Calculated properties

NaKGe₂H₆ (Pm, #6)
functional: SG4
formation energy: 0.0 eV/atom

Ga₃Pd₂Sc₃Si (P-62m, #189)
functional: PET-OMAD-S (machine-learned potential)
formation energy: -0.8 eV/atom

CoCsO₂ (P4/nmm, #129)
functional: PBEsol
remark: not the ground state; doubtful: it relaxed to a cell whose proportions differ from the given one's by over 8%
formation energy: -1.0 eV/atom

BAl3P2As2 (Pmm2)
functional: r2SCAN
formation energy: -0.4 eV/atom

RhKCs₂Cl₆ (Fm-3m, #225)
functional: PBEsol
formation energy: -1.5 eV/atom

AlGa₂In₃P₂As₄ (P1, #1)
functional: HSE06
formation energy: -0.4 eV/atom

Al₅N₂P₃ (R3m, #160)
functional: r2SCAN+SOC
formation energy: -0.7 eV/atom

CaHfSb2 (R3m)
functional: r2SCAN
formation energy: -0.9 eV/atom

InAlGa₂P₂Bi₂ (Amm2, #38)
functional: r2SCAN+D4
remark: doubtful: it includes the strain energy of another functional's geometry
formation energy: -0.1 eV/atom

AgAuO₂ (Pmna, #53)
functional: PBEsol
formation energy: -0.1 eV/atom

Mg2HgZn2Se5 (R3m)
functional: LDA
remark: doubtful: it includes the strain energy of another functional's geometry
formation energy: -0.8 eV/atom

ZrPbTe (P4/nmm)
functional: LDA
remark: doubtful: it includes the strain energy of another functional's geometry
formation energy: -0.6 eV/atom

SnMg₂SiN₄ (I-4, #82)
functional: RPA@r2SCAN
remark: doubtful: it includes the strain energy of another functional's geometry
formation energy: -0.9 eV/atom

TiZnAg₂S₂Te₂ (Fmm2, #42)
functional: PBEsol
formation energy: -0.4 eV/atom

Sc2TaNbGe2 (P-4m2)
functional: PBEsol
formation energy: -0.7 eV/atom

Mg3Zn3SiO8 (C2/m)
functional: HSE06
formation energy: -2.3 eV/atom